First-principles data

According to r2SCAN ΔSCF on r2SCAN+rVV10 geometries, a surface O atom (bonded to 2 H and 2 La; donating an H bond to Cl, donating an H bond to O; 0.2 Å above the adsorbate-free surface's top heavy atom) beside intact adsorbed HfCl4 on hydroxylated (0001) slab of hexagonal La2O3 (OH coverage: 10.0 nm⁻²) (0.83 nm⁻² coverage) (remark: its lab check passed, but had no case like this; one of several forms of this termination; the surface is metastable, as it has a lower form; a bond of the surface opens; a little less sure, as it converged slowly) has an O 1s core-level binding energy (CLBE, from the surface's pre-adsorption vacuum level, aligned to one measured peak) of 536.07 eV.
According to PBEsol ΔSCF on r2SCAN+rVV10 geometries, an O atom (in C6H17HfN2O; bonded to H and Hf, and to Zr of the surface) of the adsorbed product of the step O-Hf(NEtMe)3* + H2O → O-Hf(NEtMe)2(OH)* + HNEtMe (earlier: Hf(NEtMe)4 binds at O-H and loses NEtMe as HNEtMe) on hydroxylated monoclinic ZrO2 (001) facet with 7.5 μ-OH groups per nm² (0.93 nm⁻² coverage) (remark: its lab check passed, but had no case like this; the product may have lower forms) has an O 1s core-level binding energy (CLBE, from the surface's pre-adsorption vacuum level, aligned to one measured peak) of 536.69 eV and an O 1s binding energy shift relative to the substrate peak of 1.56 eV.
At the PBEsol ΔSCF on r2SCAN+rVV10 geometries level, a surface O atom (bonded to 2 Hf, and to Ru of the adsorbate; level with the adsorbate-free surface's top heavy atom) beside intact adsorbed Ru(EtCp)2 on bare, unpassivated (001) surface of the monoclinic polymorph of HfO2 (0.95 nm⁻² coverage) (remark: its lab check passed, but had no case like this; the surface is metastable, as it has a lower form; partly dissociated, with a bond stretched by over 18%; a bond of the surface opens) shows an O 1s core-level binding energy (CLBE, from the surface's pre-adsorption vacuum level, aligned to one measured peak) of 535.86 eV and an O 1s binding energy shift relative to the substrate peak of -0.32 eV.
At the HSE06 ΔSCF on r2SCAN+rVV10 geometries level, a surface O atom (bonded to 2 H and Ga; donating 2 H bonds to O; 0.5 Å below the adsorbate-free surface's top heavy atom) beside the adsorbed product of the step O-GaMe2* → O-Ga(CH2)* + CH4 (earlier: GaMe3 binds at O-H and loses Me as CH4) on hydroxylated (010) surface of β-Ga2O3 with OH densities of 5.8 nm⁻² (terminal) and 5.8 nm⁻² (bridging) (0.73 nm⁻² coverage) (remark: its lab check passed, but had no case like this; the product may have lower forms) shows an O 1s core-level binding energy (CLBE, from the surface's pre-adsorption vacuum level, aligned to one measured peak) of 537.89 eV and an O 1s binding energy shift relative to the substrate peak of 2.13 eV.